When orthorhombic VNbP2 in Imm2, No. 44 is calculated with GGA-PBE, the calculated band-gap energy is 0.00 eV. When tetragonal BiSrBa in I4/mmm, No. 139 (-2% biaxial strain in the (001) plane) is calculated with GGA-PBEsol, the cell volume per atom is 38.5 Å³ per atom. When trigonal MgCd2SeTe2 in P3m1, No. 156 is calculated with PET-OMat-S+D3(BJ) (machine-learned potential) (remark: without LO-TO splitting), the highest phonon wavenumber at q = 0 (without LO–TO splitting) is 296 cm-1. When tetragonal AlBP2 in P-4m2, No. 115 is calculated with PW91, the calculated direct band gap is 0.796 eV.